Calculated properties

- rocksalt gallium(III) nitride(110) (Fm-3m), 13.4 Å film: PET-OMAD-S (machine-learned potential) specific surface energy 1.9 J m⁻²
- Mn$_{2}$AlCoC$_{4}$ (C2): DFT-r2SCAN magnetic moment 0.4 μ_B/atom
- MoNiB$_{2}$ (P2$_{1}$/m): DFT-PBEsol density of states within about 0.2 eV of the Fermi energy 0.258 states/eV per atom, Hill shear modulus 166.7 GPa, polycrystalline Young's modulus (Hill) 423.7 GPa, ν$_{H}$ 0.271, aggregate compressional wave velocity V$_{P}$ 8.114 km s⁻¹, transverse acoustic velocity v$_{T}$ in polycrystalline form 4.548 km s⁻¹
- Sb$_{3}$Te$_{2}$ (R-3m): HSE12 density of states within about 0.2 eV of the Fermi energy 0.432 states/eV per atom
- ZnWO4 (P2/c), Sb substituting for Zn, 1 in 4: HISS (remark: doubtful) computed largest eigenvalue gap in the neighborhood of the Fermi level 1.773 eV
- NiBiTe (P3m1), (11-20) surface, 8.0 Å film: SG4 (remark: doubtful) density of states within about 0.2 eV of the Fermi energy 0.428 states/eV per atom
- aluminium vanadate (AlVO$_{4}$) (C2/m), tin at the vanadium position, 1 in 6: DFT-r2SCAN net spin magnetisation per cell 1.001 Bohr magnetons, maximum local spin moment 0.628 Bohr magnetons
- Y3Sc4N7 (Imm2), Si substituting for N (site 3 of 7), 1 in 14: DFT-r2SCAN lattice parameter a 3.349 Å, b-axis lattice constant 4.768 Å, cell parameter along the c axis 23.54 Å, average distance from the dopant site to its 6 nearest neighbors 2.535 Å, change in cell volume per atom 4.679 %